Relaxed structures from a DFT study of a Si vacancy near the interface of SiO2 on 4H-SiC(1-100)

They can include metastable forms and reference structures, such as a clean host or a free molecule. Learned potentials proposed many of the starting structures, and made any amorphous part.

A periodic cell (C160H8O138Si223, charge -4), relaxed in HSE06:
529
Lattice="12.3112 10.0772 0 -12.3112 10.0772 0 -0.1149 0.7693 25.09" pbc="T T T"
Si -4.673 5.164 0.213
Si 4.534 5.274 0.178
C -4.54 7.071 0.212
C 7.771 7.069 0.215
C -7.694 7.191 0.167
C 4.617 7.195 0.163
H -9.265 10.027 0.194
H 3.05 10.027 0.183
Si -4.682 15.242 0.214
Si 4.537 15.356 0.192
Si 1.488 5.283 0.336
C 1.497 7.184 0.255
Si 1.483 15.37 0.337
C 1.497 17.258 0.258
Si -1.564 5.145 0.357
C -1.563 7.04 0.377
Si -1.56 15.221 0.379
C -1.564 17.111 0.383
Si 3.022 2.796 1.137
C -3.158 4.54 1.145
C -0.028 4.534 1.142
Si -6.135 7.771 1.076
Si 6.168 7.765 1.077
Si 3.034 12.86 1.139
C -3.152 14.616 1.146
C -6.226 14.653 1.059
C 6.079 14.652 1.06
Si -0.001 2.658 1.173
C 3.066 4.686 1.166
Si -0.022 7.749 1.217
Si -9.245 7.761 1.153
Si -3.085 7.751 1.221
Si 3.06 7.752 1.168
Si 9.219 7.757 1.22
C -9.257 9.62 1.213
C -0.07 9.638 1.208
C 3.051 9.63 1.205
C 9.198 9.65 1.205
C -6.135 9.652 1.181
C -3.111 9.651 1.202
C 6.175 9.652 1.18
Si -0.01 12.723 1.176
Si -6.215 12.77 1.161
Si 6.106 12.764 1.16
C -0.006 14.613 1.188
C 3.042 14.756 1.192
Si -0.028 17.837 1.205
C -0.074 19.705 1.212
Si -3.112 2.698 1.252
Si -3.121 12.77 1.252
C 1.536 2.06 2.021
Si -7.716 10.287 2.043
Si 4.593 10.271 2.045
C -7.756 12.178 2.011
C 1.537 12.172 2.03
C 4.556 12.177 2.013
C -1.56 2.078 2.084
Si -10.803 10.278 2.055
Si -4.638 10.266 2.113
Si -1.575 10.256 2.121
Si 1.509 10.27 2.06
Si 7.669 10.266 2.114
Si 10.732 10.269 2.12
C -4.672 12.161 2.082
C -1.561 12.156 2.085
C 7.64 12.161 2.082
Si -6.192 5.215 2.89
Si -3.108 5.206 2.943
Si 6.097 5.212 2.898
C -6.158 7.115 2.864
C -0.022 7.097 2.949
C 3.059 7.132 2.926
C 6.156 7.113 2.862
Si -3.129 15.287 2.935
C 3.059 17.211 2.931
Si 0.029 5.181 2.991
Si 3 5.229 2.989
C -3.101 7.105 2.96
Si -0.023 15.277 2.965
Si 3.051 15.326 2.962
C -3.096 17.183 2.961
C -0.02 17.175 2.956
C 1.521 4.553 3.703
Si 1.52 2.781 3.828
C -4.667 4.593 3.807
C -1.577 4.59 3.822
C 4.591 4.6 3.81
Si -4.636 7.732 3.824
Si 4.589 7.732 3.803
Si 7.662 7.731 3.823
Si -7.702 7.757 3.794
C -10.806 9.632 3.83
C -7.712 9.639 3.815
C 1.505 9.65 3.806
C 4.6 9.636 3.815
Si -7.753 12.802 3.815
Si -4.661 12.784 3.845
Si -1.563 12.776 3.849
Si 1.519 12.774 3.824
Si 4.574 12.781 3.81
Si 7.663 12.784 3.846
C -4.659 14.67 3.807
C -1.577 14.666 3.824
C 1.517 14.67 3.847
C 4.589 14.675 3.81
Si -1.559 17.813 3.849
Si 1.518 17.833 3.836
Si -1.546 2.718 3.854
Si -1.54 7.71 3.856
Si 1.517 7.709 3.891
C -4.638 9.621 3.859
C -1.569 9.615 3.865
C 7.673 9.621 3.86
C 10.743 9.618 3.867
Si -0.022 0.209 4.732
C -0.022 2.083 4.715
Si -0.015 10.243 4.735
Si 3.041 10.243 4.711
Si -9.263 10.286 4.707
Si -6.185 10.268 4.717
Si -3.096 10.253 4.744
Si 6.122 10.258 4.718
Si 9.21 10.263 4.744
C -9.264 12.159 4.703
C -6.196 12.156 4.695
C -3.106 12.155 4.723
C -0.025 12.157 4.713
C 3.049 12.156 4.702
C 6.116 12.156 4.696
C 9.206 12.155 4.723
Si -4.654 5.222 5.594
Si -1.524 5.207 5.629
Si 4.54 5.208 5.615
C -7.713 7.121 5.577
C -4.645 7.115 5.595
C -1.566 7.111 5.616
C 4.604 7.12 5.578
C 7.673 7.115 5.595
C 1.514 7.275 5.611
Si -4.648 15.299 5.594
Si -1.567 15.301 5.603
Si 1.508 15.302 5.621
Si 4.586 15.303 5.588
C -1.56 17.19 5.616
C 1.514 17.194 5.613
Si -3.087 2.716 6.497
Si -0.028 2.78 6.482
Si 3.039 2.781 6.467
C -3.14 4.598 6.474
Si -9.251 7.75 6.481
Si -6.172 7.743 6.47
Si -3.084 7.733 6.484
Si 0.023 7.7 6.472
Si 3.01 7.704 6.453
Si 6.118 7.735 6.467
C -9.263 9.627 6.482
C -6.177 9.622 6.482
C -3.1 9.63 6.51
C -0.05 9.642 6.512
C 3.07 9.646 6.494
C 6.137 9.631 6.487
C 9.214 9.621 6.507
Si -6.199 12.79 6.463
Si -3.103 12.784 6.495
Si -0.034 12.775 6.484
Si 3.045 12.773 6.471
Si 6.129 12.783 6.462
C -6.157 14.672 6.458
C -3.091 14.673 6.482
C -0.037 14.67 6.499
C 3.051 14.67 6.496
C 6.107 14.67 6.465
Si -3.106 17.818 6.488
Si -0.028 17.827 6.502
C -0.029 19.704 6.502
C -0.185 4.548 6.585
C 3.194 4.55 6.574
Si 4.589 10.261 7.349
C -7.714 12.125 7.328
C 4.596 12.162 7.329
C -1.57 2.058 7.403
C 1.497 2.081 7.352
Si 1.508 10.243 7.357
Si -10.803 10.287 7.365
Si -7.718 10.263 7.351
Si -4.639 10.263 7.365
Si -1.555 10.266 7.39
Si 7.673 10.263 7.365
Si 10.749 10.27 7.395
C -4.646 12.155 7.351
C -1.565 12.172 7.399
C 1.498 12.154 7.355
C 7.665 12.155 7.352
Si -0.046 5.208 8.221
Si 3.048 5.207 8.215
C -6.167 7.113 8.244
C 6.145 7.113 8.244
Si -6.202 15.291 8.223
Si 6.125 15.299 8.229
Si -3.086 5.218 8.252
C -3.1 7.117 8.268
C -0.039 7.114 8.291
C 3.065 7.115 8.273
Si -3.104 15.303 8.257
Si -0.049 15.301 8.276
Si 3.054 15.299 8.276
C -3.099 17.195 8.269
C -0.037 17.192 8.289
C 3.062 17.191 8.27
Si 1.487 2.714 9.097
C -4.657 4.594 9.097
C 1.489 4.587 9.147
Si -7.688 7.731 9.135
Si -4.629 7.744 9.139
Si 1.514 7.722 9.126
Si 4.608 7.72 9.124
Si 7.669 7.744 9.14
C -7.714 9.606 9.122
C -4.631 9.631 9.142
C 4.602 9.614 9.121
C 7.684 9.63 9.143
Si -7.721 12.795 9.056
Si -4.651 12.785 9.11
Si 1.487 12.767 9.113
Si 4.596 12.781 9.07
Si 7.669 12.785 9.111
C -4.651 14.671 9.096
C 1.489 14.662 9.146
Si 1.514 17.825 9.143
Si -1.558 2.725 9.167
C -1.597 4.609 9.248
C 4.62 4.599 9.198
Si -1.565 7.736 9.164
C -10.81 9.627 9.151
C -1.558 9.636 9.175
C 1.501 9.624 9.151
C 10.758 9.628 9.178
Si -1.561 12.789 9.176
C -1.581 14.682 9.211
C 4.607 14.671 9.166
Si -1.581 17.825 9.177
C -9.258 12.123 9.901
C 3.054 12.12 9.901
Si -9.251 10.234 9.99
Si 3.059 10.217 9.988
Si -6.183 10.267 9.978
Si -3.092 10.271 10.031
Si 6.129 10.26 9.979
Si 9.219 10.277 10.033
C -6.201 12.146 9.954
C 6.111 12.145 9.951
C -3.116 12.156 10.014
C 9.194 12.155 10.021
C -0.014 2.096 10.101
Si -0.021 10.261 10.065
C -0.014 12.172 10.1
Si -0.022 20.354 10.069
Si -4.658 5.233 10.834
Si -4.663 15.308 10.834
Si 1.482 5.231 10.885
C -7.646 7.11 10.927
C -4.632 7.134 10.932
C 1.518 7.124 10.929
C 4.669 7.113 10.93
C 7.682 7.133 10.933
Si 1.481 15.311 10.903
C 1.517 17.201 10.927
Si 4.653 5.217 10.967
Si -1.603 5.253 11.015
C -1.603 7.151 10.993
Si -1.596 15.332 11.007
Si 4.648 15.295 10.967
C -1.6 17.224 10.991
Si -9.277 12.782 11.584
Si 3.034 12.771 11.589
C 3.033 4.588 11.739
Si -6.242 12.758 11.694
Si 6.07 12.751 11.692
C 3.031 14.66 11.731
C -3.197 4.572 11.8
Si 3.107 7.687 11.756
Si -6.135 7.806 11.816
Si -0.028 7.752 11.793
Si 6.172 7.802 11.817
C -9.236 9.567 11.783
C 3.075 9.565 11.783
C -6.173 9.679 11.752
C -3.092 9.697 11.83
C 6.141 9.678 11.754
C 9.223 9.695 11.831
Si -3.104 12.762 11.776
Si 9.209 12.77 11.78
C -3.188 14.641 11.779
C 6.203 14.624 11.847
Si -0.031 17.839 11.797
Si 3.11 17.774 11.76
Si -0.013 2.755 11.898
C -0.047 4.648 11.925
Si -3.133 7.818 11.857
C -0.019 9.622 11.877
Si -0.013 12.823 11.904
C -6.094 14.628 11.865
C -0.046 14.722 11.919
Si -3.138 17.897 11.859
C -0.018 19.701 11.878
C 1.615 2.054 12.637
Si -7.72 10.285 12.63
Si 4.591 10.277 12.628
C 1.614 12.126 12.638
C -7.796 12.172 12.576
C -4.707 12.2 12.628
C 4.514 12.169 12.575
C 7.602 12.201 12.628
C -1.575 2.089 12.702
Si -10.74 10.229 12.665
Si 1.57 10.219 12.665
Si -4.663 10.335 12.651
Si 7.65 10.335 12.652
C -1.576 12.163 12.7
Si -1.549 10.291 12.77
Si 10.763 10.297 12.771
O -3.6 15.011 13.141
O -3.634 4.939 13.156
O 3.276 6.926 13.224
O 3.273 16.998 13.219
O -0.075 7.102 13.306
O -0.076 17.176 13.303
Si 2.982 5.335 13.426
Si 2.981 15.409 13.425
O -5.929 7.508 13.454
O 6.388 7.511 13.457
O -3.34 7.573 13.498
Si -5.144 14.517 13.503
Si 7.139 14.515 13.501
O -3.336 17.647 13.499
Si 0.086 5.505 13.594
Si 0.081 15.58 13.594
H -1.639 2.478 13.726
H -1.642 12.553 13.723
O 2.118 2.522 13.925
O 2.119 12.597 13.924
O -4.983 12.908 13.874
O 7.3 12.906 13.87
H -7.682 9.836 14.038
H 4.63 9.837 14.04
Si -8.556 12.863 14.095
Si 3.758 12.856 14.096
O 1.563 5.252 14.189
O -10.582 9.73 14.208
O -4.703 9.734 14.174
O 1.727 9.73 14.211
O 7.615 9.735 14.176
O 1.559 15.323 14.181
O 3.992 4.408 14.32
Si -4.654 8.108 14.311
Si 7.661 8.109 14.314
O 3.987 14.48 14.314
O -1.492 9.847 14.36
O 10.824 9.845 14.36
O -5.702 5.108 14.843
O -0.911 5.101 14.809
O -0.914 15.17 14.805
O -5.652 15.191 14.853
O -8.131 12.173 15.473
O 4.188 12.174 15.475
Si 1.76 9.013 15.646
Si 1.767 19.095 15.644
O 2.786 7.752 15.744
O 2.796 17.835 15.739
O -4.656 7.839 15.913
O 7.667 7.84 15.916
Si -1.127 9.427 15.877
Si -1.118 19.51 15.878
O 0.237 8.545 15.959
O 0.244 18.624 15.959
Si -0.964 4.694 16.364
O 5.074 6.42 16.441
Si -0.976 14.762 16.361
Si -6.205 15.246 16.358
Si 6.101 15.243 16.362
O -1.283 3.11 16.462
O -7.233 6.422 16.464
O -1.289 13.177 16.454
O -2.351 8.688 16.604
O -2.34 18.774 16.609
O -10.019 10.109 16.737
O 2.287 10.105 16.74
Si -8.322 7.542 16.823
Si 3.988 7.536 16.818
O -0.805 10.702 16.802
O 11.52 10.711 16.795
Si -8.117 12.929 16.897
Si 4.19 12.926 16.902
O -6.828 13.874 16.945
O 5.473 13.879 16.965
O 2.958 3.867 17.112
O -2.176 5.454 17.098
O -7.68 9.037 17.084
O 4.629 9.034 17.075
O 2.945 13.936 17.103
O -2.195 15.52 17.083
O 0.453 4.937 17.151
O -4.883 5.267 17.23
Si -3.805 8.361 17.223
Si 8.517 8.365 17.226
O 0.439 15.006 17.153
O -4.907 15.365 17.266
Si -0.607 2.047 17.472
Si -0.618 12.117 17.472
O 0.94 2.435 17.721
Si -8.714 10.164 17.702
Si 3.595 10.156 17.701
O 0.93 12.504 17.719
Si 1.526 14.006 17.847
Si 1.536 3.937 17.851
O -8.121 11.659 17.912
O 4.182 11.654 17.913
Si -3.518 5.536 17.995
O -4.526 9.643 17.967
O 7.792 9.645 17.967
Si -3.523 15.616 18.001
O 3.269 7.119 18.213
O 3.254 17.205 18.211
O -3.646 7.144 18.319
O -3.626 17.226 18.323
O -1.269 2.15 18.934
O -1.278 12.234 18.932
O -3.447 4.37 19.138
O -3.441 14.447 19.14
O -9.115 9.618 19.175
O 3.204 9.609 19.175
O 1.811 4.342 19.386
O 1.808 14.41 19.382
Si -8.974 8.042 19.549
Si -4.296 10.207 19.507
Si 8.016 10.21 19.508
Si 3.341 8.032 19.552
O -2.726 9.801 19.642
O 9.586 9.803 19.648
O -4.429 11.872 19.784
O 7.883 11.873 19.785
O -7.494 7.795 20.132
O 4.817 7.786 20.145
Si -3.768 13.342 20.316
Si 8.545 13.344 20.316
O 2.08 7.641 20.449
O -0.613 8.187 20.364
O -0.606 18.271 20.368
Si -1.032 2.188 20.537
O -5.307 9.322 20.469
O 7.004 9.324 20.466
Si -1.039 12.26 20.535
O 2.085 17.722 20.457
Si -1.643 9.391 20.769
Si -1.64 19.474 20.772
Si 1.216 4.363 20.892
Si 1.208 14.436 20.885
O 0.191 3.116 21.013
O -0.787 10.746 21.048
O 0.184 13.191 21.014
O 0.406 15.843 21.047
O -2.413 2.82 21.084
O 0.406 5.766 21.054
Si 0.621 7.374 21.086
Si -6.216 8.079 21.077
Si 6.099 8.082 21.083
O 11.525 10.75 21.055
O -2.416 12.893 21.088
Si 0.623 17.451 21.084
O -5.408 6.681 21.248
O 6.922 6.691 21.255
O -4.539 14.28 21.425
O 7.772 14.28 21.426
O 2.442 4.162 21.951
O -2.636 8.988 21.962
O 9.684 8.979 21.965
O 2.429 14.24 21.957
Si -4.522 5.666 22.175
Si -4.516 15.741 22.178
O -3.089 6.457 22.318
O -3.075 16.519 22.336
O -6.852 8.36 22.521
O 5.473 8.372 22.526
O 0.639 7.928 22.58
O 0.647 17.985 22.587
Si -2.939 7.898 23.089
O -9.374 8.992 23.146
O 2.938 8.99 23.136
Si -2.934 17.968 23.091
Si 2.761 4.53 23.512
Si 2.742 14.597 23.515
Si -7.836 8.941 23.645
Si 4.472 8.941 23.648
O 4.126 5.428 23.732
O -4.986 5.479 23.721
Si 1.414 8.801 23.686
O -11.561 10.3 23.701
O 0.763 10.311 23.7
O -4.976 15.552 23.724
Si 1.41 18.879 23.682
O -7.323 10.495 23.755
O 4.979 10.502 23.754
O 4.091 15.507 23.762
O 1.481 5.453 23.897
O -4.32 8.225 23.916
O 8.004 8.226 23.921
O 10.487 10.937 23.917
O -4.653 10.976 23.885
O -1.816 10.955 23.912
O 7.652 10.974 23.887
O 1.456 15.507 23.92
H -1.715 5.544 24.021
O -1.669 8.129 24.06
H -1.625 15.582 24.054
O -1.659 18.182 24.063
Si -0.336 1.037 24.599
O 2.87 3.273 24.562
Si -0.327 11.113 24.597
Si -6.126 11.196 24.589
Si 6.179 11.193 24.589
Si -3.233 11.284 24.638
Si 9.071 11.284 24.64
O 2.863 13.348 24.573
O -0.107 2.647 24.774
O -0.094 12.735 24.78
O -6.335 12.801 24.765
O 5.967 12.802 24.766
O -3.226 12.905 24.836
O 9.077 12.902 24.836
